Calculated properties

Calculations on hexagonal IrAl₃ (P6₃/mmc) (structure type Na₃As, tensile axis ∥ [10-10], other σij = 0) with r²SCAN yield a bond distance r_Ir–Al (bond with the largest elongation, ε_tensile = 12.5%) of 3.409 Å, a bond distance r_Ir–Al (bond with the largest elongation, ε_tensile = 13.1%) of 3.457 Å, a bond distance r_Ir–Al (bond with the largest elongation, ε_tensile = 13.4%) of 3.538 Å, a bond distance r_Ir–Al (bond with the largest elongation, ε_tensile = 13.8%) of 3.574 Å and a bond distance r_Ir–Al (bond with the largest elongation, ε_tensile = 15%) of 3.736 Å.